{"formula": "YLuSi2O7", "sg": "C2", "case": "under uniaxial strain of +0.8% in the [001] direction", "xc": "DFT (PBEsol)", "mean atomic volume [Å³/atom]": 12.8}
{"formula": "ordered Ge0.5SiSn0.5C", "sg": "Imm2", "case": "at 9 GPa", "xc": "LAK", "mean atomic volume [Å³/atom]": 14.5}
{"formula": "TiSiC2", "sg": "P3m1", "case": "+2% (0001) biaxial strain", "xc": "DFT-LDA", "elastic strain energy [meV per atom]": 7.549, "mean in-plane normal stress in the tension-positive convention [GPa]": 5.526}
{"formula": "LiPSe2", "sg": "C2/m", "xc": "PBE+D3(BJ)", "ΔE_f [eV per atom]": -0.52}